compound	space group	functional	result
Mo2WGeSi5	Cm	PBEsol	average distance between W and its 10 nearest neighbours 2.618 angstrom; average distance between Mo and its 10 nearest neighbours 2.627 angstrom
TaW3Ge4Si4	Cm	r2SCAN	average distance between W and its 10 nearest neighbours 2.671 angstrom; average distance between Ta and its 10 nearest neighbours 2.704 angstrom